[DFT (PBE)] trigonal WSiC₂ (P3m1), P3m1 ordered phase, 38% dissimilar pairs (remark: doubtful: it includes the strain energy of another functional's geometry): formation energy per atom = 0.3 eV/atom
[DFT (PBEsol)] tetragonal Zr₂PbBaO₆ (P4/mmm) (remark: doubtful: it includes the strain energy of another functional's geometry): formation energy per atom = -2.9 eV/atom
[DFT (PBEsol)] In₂PBr, 2D form, ε_biax = -1.2% in plane (remark: doubtful: the k-points may have missed a band edge, or a crossing of bands): ionization potential = 5.4 eV
[DFT (PBE)] rhombohedral CuCo (R3̄m), under 10 GPa: net magnetization = 0.8 μB/atom